First-principles data

1. zinc-blende gallium phosphide, technetium replacing gallium, charge 0, atom: P with 1 Tc at 2.29 Å and 3 Ga at 2.38 Å, 2.3 Å from the defect: HSE06 ΔSCF on r2SCAN geometries (remark: such values missed their lab check, which had only other elements; one k-point can split like atoms by about 0.3 eV) P 2p core-level shift relative to the perfect crystal 0.00 eV